Calculated properties

At the r2SCAN on HSE06 geometries level, the ($\mathrm{Hf_{Ge}}$–$\mathrm{H_{i}}$) defect complex in α-quartz GeO$_{2}$ (space group P3$_{1}$21) (charge 0, spin 1/2, about C1 symmetry, nucleus: H with 1 O at 0.98 Å, part of the defect, 2.73 Å from the atom with the most spin) (remark: this charge is never the stable one) shows a ¹H isotropic hyperfine coupling constant of 17.0 MHz, an electron–nuclear dipolar coupling A$_{dip}$ of ¹H (A∥ = A$_{iso}$ + 2A_dip) of 8.21 MHz and a Voronoi spin population of the atom of 0.017 electrons.
At the r2SCAN on HSE06 geometries level, S on O's site next to interstitial H in α-quartz SiO2 (space group P3221) (charge 0, spin 1/2, about C1 symmetry, nucleus: H with 1 S at 2.21 Å, 3 O at 2.40 to 2.48 Å and 1 Si at 2.53 Å, part of the defect and with the most spin) (remark: this charge is never the stable one) shows a ¹H isotropic hyperfine coupling constant of 1294 MHz, an electron–nuclear dipolar coupling A$_{dip}$ of ¹H (A∥ = A$_{iso}$ + 2A_dip) of -3.77 MHz and a Voronoi spin population of the atom of 0.709 electrons.
At the DD-PBE0 on HSE06 geometries level, the ($\mathrm{Te_{P}}$–$\mathrm{H_{i}}$) defect complex in GaP (gallium phosphide) (charge +1, spin 1/2, about Cs symmetry, nucleus: H with 1 P at 1.50 Å, part of the defect, 4.13 Å from the atom with the most spin) (remark: this charge is never the stable one) shows a ¹H isotropic hyperfine coupling constant of 375 MHz, an electron–nuclear dipolar coupling A$_{dip}$ of ¹H (A∥ = A$_{iso}$ + 2A_dip) of 1.01 MHz and a Voronoi spin population of the atom of 0.193 electrons.
According to DFT-HSE06, the ($\mathrm{F_{i}}$–$\mathrm{H_{i}}$) defect complex in c-In$_{2}$O$_{3}$ (charge +1, spin 1/2, about C1 symmetry, nucleus: H with 1 O at 0.98 Å, part of the defect, 7.64 Å from the atom with the most spin) (remark: the defect's images may have set the spin's place) has a ¹H isotropic hyperfine coupling constant of -0.04 MHz, an electron–nuclear dipolar coupling A$_{dip}$ of ¹H (A∥ = A$_{iso}$ + 2A_dip) of 0.39 MHz and a Voronoi spin population of the atom of 0.000 electrons.